1. monoclinic HfO2 [P21/c], C on O's site next to a vacancy of O, on the O site with 4 Hf neighbours at a mean 2.20 Å and the O site with 3 Hf neighbours at a mean 2.08 Å, net spin 0 μB at charge +2 and 1 μB at charge +1, in a metastable form at charge +1: HSE (remark: it has rearranged away from the named sites; one charge is never the lowest (negative U)) mass-weighted lattice relaxation ΔQ between the +2 and +1 charge states 5.05 amu^½ Å, maximum ionic displacement between the +2 and +1 charge states 0.66 Å
2. wurtzite zinc monoxide [P6_3mc], defect pair of a Na substitutional on Zn and a S substitutional on O, charge +1, atom: S with 1 O at 1.73 Å, 2 Zn at 2.29 Å and 1 Na at 2.68 Å, part of the defect: r²SCAN QTAIM atomic charge of S in the ground state -0.11 e
3. H-terminated Ge(100)-(2×1) (one H per dimer atom), etch step (*Ge)2(*GeH)GeBr + HBr(g) → (*Ge)2GeBr2 + *GeH2 (HBr breaking the Ge-Ge dimer bond), 1.28 nm² supercell: RPBE//r²SCAN+rVV10 (remark: r2SCAN+rVV10 missed its lab check on barriers) activation energy from the adsorbed state 1.46 eV, saddle-point energy relative to the separated-reactant asymptote 1.51 eV, reverse activation barrier 0.84 eV, overall energy barrier (largest rise from any state to a later one) 1.51 eV
4. F on O's site in amorphous InGaZnO4, at an O site originally bonded to Ga at 1.84 Å, Zn at 1.96 Å, In at 2.19 Å: DD-PBE0 (remark: a learned potential made the glass; not checked against measurements; one site in one model) Fermi level, counted upwards from the conduction band minimum, at which the ion takes two electrons and parts into a neutral O vacancy and a distant ion (charge +1) 0.42 eV
5. the gas-phase ligand exchange SnH2Cl2 + AlH3 → SnH3Cl + AlH2Cl: ωB97X-D3(BJ) entropy of reaction at 298 K and 1 bar 8.2 J/(mol K), ZPE contribution to the enthalpy of reaction 3.4 kJ mol⁻¹
6. Y-substituted ZnO in the zinc blende structure, 8.33% of cation sites, charge-balanced by empty cation sites (4.17% of cation sites), fully relaxed Zn42Y4O48 supercell, one special quasi-random structure: HSE06 on r²SCAN+rVV10 geometries (remark: not checked against measurements) VBM relative to wurtzite, aligned at the anions -0.14 eV, conduction band edge position relative to the wurtzite conduction band edge, aligned at the anions -0.04 eV
7. elemental silicon-I, defect pair of B on a lattice site and S on a lattice site, μ_tot(q = +1) = 0 μB, μ_tot(q = 0) = 1 μB: r²SCAN (remark: such values missed their lab check) Franck–Condon relaxation energy in charge state +1 after a vertical transition from charge state 0 0.03 eV, Huang–Rhys S of the final charge state +1 after a vertical transition at the geometry of charge state 0 1.0, effective phonon energy ħΩ in charge state +1, along the +1/0 configuration coordinate 32 meV, Franck–Condon relaxation energy in charge state 0 after a vertical transition from charge state +1 0.03 eV, Huang–Rhys S of the final charge state 0 after a vertical transition at the geometry of charge state +1 0.99, effective phonon energy ħΩ in charge state 0, along the +1/0 configuration coordinate 31 meV
8. non-crystalline ZrO2 layer over a non-crystalline Al2O3 underlayer, O vacancy (charge 0; 0.1 Å into the amorphous Al2O3 from the interface; nearest its centre are Al at 1.7 Å, Zr at 2.1 Å and Zr at 2.2 Å) in a stack: PBEsol on HSE06 geometries (remark: atoms' shifts narrowly missed their lab check; one small model of the interface) defect-induced ΔEB(O 1s) (initial state, one atom 2.9 Å from the defect center, higher of 2 distinct values there) 0.05 eV, defect-induced O 1s core-level binding energy shift (initial-state approximation, single atom at 3.0 Å from the defect centre, lower-valued of 2 groups there) -0.10 eV, mean initial-state O 1s core-electron binding energy shift (ΔCEBE) induced by the defect on 2 atoms lying 3.0 Å from its centre, the higher in value of 2 classes at that radius 0.00 eV, initial-state contribution to the defect-induced O 1s binding-energy shift of an atom 3.2 Å from the defect's center -0.01 eV, initial-state contribution to the defect-induced O 1s binding-energy shift of an atom 3.3 Å from the defect's center -0.16 eV, change in O 1s binding energy on introducing the defect (initial-state model, 2-atom average at 3.4 Å from the defect centre) 0.00 eV
9. gaseous Co(acac)(CO), name: (acetylacetonato)(carbonyl)cobalt: binary-encounter-Bethe (BEB) theory on Hartree-Fock orbitals with an ωB97M-V threshold (remark: not checked against measurements) electron collisional ionisation rate coefficient in a Maxwellian plasma with kT_e = 2 eV 4.1e-16 m³/s, electron collisional ionisation rate coefficient in a Maxwellian plasma with kT_e = 3 eV 3e-15 m³/s, electron collisional ionisation rate coefficient in a Maxwellian plasma with kT_e = 5 eV 1.9e-14 m³/s, electron collisional ionisation rate coefficient in a Maxwellian plasma with kT_e = 10 eV 1.1e-13 m³/s
10. the reaction Ni(iPr-dad)2* → Ni(CH3CH(CH3)NCHCHNC(CH3)CH3)(iPr-dad)* + H* on Ni/Si-terminated NiSi(111) precovered with 2.6 Si per nm², 1.54 nm² cell, iPr-dad: 1,4-diisopropyl-1,4-diazabutadiene: harmonic transition-state theory on RPBE//rev-vdW-DF2 (remark: DFT didn't follow the whole path; may be too fast, as any rise to the separated fragments isn't counted) log10 of the reaction probability per gas-surface collision at 300 °C -16.9
11. zinc-blende GaP [F-43m], interstitial B, charge +1, no free-carrier scattering: r²SCAN + T-matrix and Boltzmann transport (remark: this method missed its lab check on dopants that give free carriers; the defect's scattering is probably a little low) lattice thermal conductivity at 300 K for a defect concentration of 1 × 10¹⁷ cm⁻³ 102 W/mK, lattice thermal conductivity at 300 K for a defect concentration of 1 × 10¹⁸ cm⁻³ 92.2 W/mK, phonon contribution to the thermal conductivity at 300 K with 1 × 10¹⁹ defects per cm³ 61.0 W/mK, κL at 300 K with 1 × 10²⁰ defects/cm³ 29.4 W/mK, lattice thermal conductivity κL (300 K, 1e21 defects/cm³) 11.9 W/mK
12. beta-trisilicon tetranitride [P6_3/m], defect pair of an Al substitutional on Si and a C substitutional on Si, μ_tot(q = +1) = 2 μB, μ_tot(q = 0) = 1 μB: HSE (remark: the same atoms are lower as another defect; from an extrapolated curve; such barriers missed their lab check, and real ones can be far lower) Marcus barrier for hole capture in charge state 0 0.15 eV